First-principles data

gas-phase dissociation PtMe3⁺ → PtMe2⁺ + CH3 / ωB97M-V//ωB97X-D3(BJ) (remark: not checked against measurements) / E_diss at 0 K: 3.02 eV